{"compound": "HfNb2CN2", "space_group": "P-3m1", "system": "Si substituting for C, 1 in 4", "method": "PBE", "remark": "doubtful: it includes the strain energy of another functional's geometry", "substitution energy [eV]": 2.9}
{"compound": "LaMnAs(100) surface", "space_group": "No. 129", "system": "4.0 Å thick", "method": "PBEsol", "remark": "doubtful", "density of states within about 0.2 eV of the Fermi level [states/eV per atom]": 0.381, "spin polarisation near the Fermi level [%]": 4.28}
{"compound": "BaSrF2I2", "space_group": "P21/m", "system": "(010) surface, 4.6 Å film", "method": "PBEsol", "ionization potential [eV]": 6.3}
{"compound": "TaSSe", "space_group": "No. 160", "system": "free-standing 2D crystal, 4 layers thick", "method": "LDA", "density of states within about 0.2 eV of the Fermi level [states/eV per atom]": 0.763}
{"compound": "ordered K0.25Li0.75", "space_group": "No. 225", "method": "PBEsol", "remark": "doubtful: the cell and its end members may not have kept one structure", "energy of mixing from K and Li in the Im-3m structure [meV/atom]": 167.1}
{"compound": "K2Au3", "space_group": "Immm", "system": "(100) surface, 7.3 Å film", "method": "r2SCAN", "work function [eV]": 3.2}
{"compound": "Co3Cu2(001) surface", "space_group": "No. 71", "system": "19.0 Å thick", "method": "MEAM (force field)", "surface energy [J/m²]": 1.5}
{"compound": "ordered Hf0.5Zr0.5N(110) surface", "space_group": "No. 123", "system": "6.8 Å thick", "method": "PBEsol", "work function [eV]": 2.3}